r2SCAN predicts that the (100) surface of ordered ReSi0.5Ge0.5 in P2_1 (9.6 Å thick) (remark: doubtful: it includes the strain energy of another functional's geometry) has a surface energy per unit area of 2.0 J m-2.
PBE gives the (110) surface of α-LiBi (4.7 Å thick) (remark: doubtful: it includes the strain energy of another functional's geometry) a surface energy per unit area of 0.4 J m-2.
PBEsol+D3 gives the (11-20) surface of Al2NP in P3m1 (5.2 Å thick) (remark: doubtful: it includes the strain energy of another functional's geometry) a surface energy per unit area of 1.0 J m-2.
r2SCAN predicts that the (001) surface of AgCu in C2/m (4.3 Å thick) has a surface energy per unit area of 1.2 J m-2.
SevenNet-l3i5 (machine-learned potential) gives the (100) surface of stishovite (silicon(IV) oxide) (4.2 Å thick) a surface energy per unit area of 1.0 J m-2. When SiO2 (phase not stated) is measured, the mean surface energy is 0.287 J/m² (surface free energy in vacuo).
LDA predicts that the (11-20) surface of In2GaAs3 in P3m1 (8.5 Å film) has a surface energy per unit area of 0.6 J m-2.
PW91 gives the (10-10) surface of KAgBr2 in P-3m1 (3.7 Å thick) a surface energy per unit area of 0.1 J m-2.
PET-OMat-S (machine-learned potential) gives the (10-10) surface of TiCrP in P-62m (16.5 Å thick) a surface energy per unit area of 2.4 J m-2.
PBEsol gives the (11-20) surface of wurtzite gallium(III) antimonide (6.5 Å thick) a surface energy per unit area of 0.5 J m-2.
RPBE predicts that the (001) surface of rock-salt CaSe in Fm-3m (11.9 Å film) (remark: doubtful: it includes the strain energy of another functional's geometry) has a surface energy per unit area of 0.3 J m-2.
PBEsol gives the (11-20) surface of Mn2BiAs in P-6m2 (5.7 Å thick) a surface energy per unit area of 1.1 J m-2.
PBEsol predicts that the (110) surface of Heusler TiRu2Al (8.5 Å thick) has a surface energy per unit area of 2.6 J m-2.